| crystal | symmetry | functional | DOS near E_F (about ±0.4 eV) [states/eV per atom] |
|---|---|---|---|
| Ta2Ru3Co3 | #115 | HSE06 | 0.620 |